Sc on Hf's site next to Si on Hf's site in monoclinic HfO2 [P21/c] was studied in hybrid DFT (HSE06) (remark: some electrons of Sc_Hf–Si_Hf(-3) may be the host's own; some electrons of Si_Hf(-2) may be the host's own), where its association energy (Fermi energy at the conduction band edge, positive = bound) equals -0.16 eV.